Crystal & System & Method & Remark & Average bond length in cation layer 1 from the surface (averaged over both surfaces) [Å] & Average bond length in cation layer 2 from the surface (averaged over both surfaces) [Å] & Average bond length in cation layer 3 from the surface (averaged over both surfaces) [Å] \\
\hline
isolated slab with 5 metal-atom layers built from bulk P21/c HfO2 in the (111) orientation & with 4 × (O replaced by 2 F) on each face per 49 Å² cell & r2SCAN+rVV10 & not checked against measurements & 2.084 & 2.126 & 2.124 \\